crystal, space group, functional, result
monoclinic thallium strontium beryllium fluoride Tl2SrBe2F8, C2, r2SCAN+rVV10, mean Bader charge (Tl) 0.89 e; mean Bader charge (Sr) 1.75 e; mean Bader charge (Be) 1.78 e; mean Bader charge (F) -0.88 e
monoclinic yttrium zinc silicide Y2ZnSi2, C2/m, DFT (r2SCAN), mean Bader charge (Y) 1.58 e; mean Bader charge (Zn) -0.65 e; mean Bader charge (Si) -1.26 e
Zr2TiBi, P4/mmm, DFT (r2SCAN), mean Bader charge (Zr) 0.53 e; mean Bader charge (Ti) 0.32 e; mean Bader charge (Bi) -1.38 e
trigonal intermetallic Sc3Pd4Al2, P-3m1, DFT (r2SCAN), mean Bader charge (Sc) 1.52 e; mean Bader charge (Pd) -1.57 e; mean Bader charge (Al) 0.86 e
YScInGa, F-43m, DFT (r2SCAN), mean Bader charge (Y) 1.41 e; mean Bader charge (Sc) 1.35 e; mean Bader charge (In) -1.42 e; mean Bader charge (Ga) -1.34 e
monoclinic Ba6Bi2SbAt3, C2/m, r2SCAN+rVV10, mean Bader charge (Ba) 1.33 e; mean Bader charge (Bi) -1.81 e; mean Bader charge (Sb) -1.86 e; mean Bader charge (At) -0.82 e
tetragonal magnesium gold germanide MgAu5Ge, P4/mmm, DFT (r2SCAN), mean Bader charge (Mg) 1.65 e; mean Bader charge (Au) -0.44 e; mean Bader charge (Ge) 0.54 e
Ag2HgCl2F2, C2/m, DFT (r2SCAN), mean Bader charge (Ag) 0.73 e; mean Bader charge (Hg) 1.09 e; mean Bader charge (Cl) -0.56 e; mean Bader charge (F) -0.71 e
orthorhombic intermetallic Y2RhPtGa4, Amm2, DFT (r2SCAN), mean Bader charge (Y) 1.71 e; mean Bader charge (Rh) -1.31 e; mean Bader charge (Pt) -1.66 e; mean Bader charge (Ga) -0.11 e
triclinic Cs6NiSi2S8, P-1, r2SCAN+rVV10, mean Bader charge (Cs) 0.81 e; mean Bader charge (Ni) 0.54 e; mean Bader charge (Si) 2.69 e; mean Bader charge (S) -1.35 e
orthorhombic intermetallic La2AgAl5, Cmcm, DFT (r2SCAN), mean Bader charge (La) 1.33 e; mean Bader charge (Ag) -1.57 e; mean Bader charge (Al) -0.22 e
orthorhombic yttrium copper sulfide Y4CuS2, Cmcm, DFT (r2SCAN), mean Bader charge (Y) 1.46 e; mean Bader charge (Cu) -2.35 e; mean Bader charge (S) -1.75 e
Na2MgPdH6, P4/mmm, DFT (r2SCAN), mean Bader charge (Na) 0.87 e; mean Bader charge (Mg) 1.64 e; mean Bader charge (Pd) -0.06 e; mean Bader charge (H) -0.55 e
cubic barium nickel plutonium oxide Ba2NiPuO6, Fm-3m, r2SCAN+U, mean Bader charge (Ba) 1.60 e; mean Bader charge (Ni) 1.37 e; mean Bader charge (Pu) 2.56 e; mean Bader charge (O) -1.19 e
La3Al2Sn2, Immm, DFT (r2SCAN), mean Bader charge (La) 1.29 e; mean Bader charge (Al) 0.03 e; mean Bader charge (Sn) -1.96 e
monoclinic manganese gallium iridium oxide MnGaIrO6, C2/c, r2SCAN+U, mean Bader charge (Mn) 1.92 e; mean Bader charge (Ga) 2.02 e; mean Bader charge (Ir) 2.21 e; mean Bader charge (O) -1.03 e